Computed values

| formula | space group | case | functional | calculated band gap [eV] |
|---|---|---|---|---|
| AlGa2P3 | I-4m2 | +2% equibiaxial strain in (001) | DD-r2SCANH | 2.12 |
| GaB3P3Sb | Cm | - | MS-B86bl | 0.41 |